DFT results

Within HSE06 with spin-orbit coupling, Sn2Sb (space group R-3m, No. 166) is found to have a SOC-included electronic gap at the HSE06 level of 0.00 eV and a topologically nontrivial band gap calculated with HSE06 of 0.00 eV.